compound  symmetry  theory  cell volume per atom [Å^3/atom]
CdRh  Pm-3m, #221  r²SCAN  16
Y2O2(CO3)  Cmcm  r²SCAN  12